Calculations on rhombohedral ordered GeS₀.₅Se₀.₅ (No. 166) with PBEsol yield a lowest optical phonon at the zone centre (negative if imaginary) of -86.65 cm⁻¹. Calculations on Fe2Co3O5 (C2/m) with PBE+U yield a volume of 10.2 Å³/atom. Calculations on monoclinic Ga₆P₂As₃Sb (No. 8) with GFN1-xTB (tight binding) yield a volume of 24.2 Å³/atom. With PBEsol, we obtain for monoclinic ordered Hf₀.₅Zr₀.₅O₂ (No. 14) (biaxial ε_∥ = -1.5%, (001) plane) an energy relative to the unstrained cell of 6.372 meV/atom and a mean in-plane stress, positive in tension of -5.310 GPa.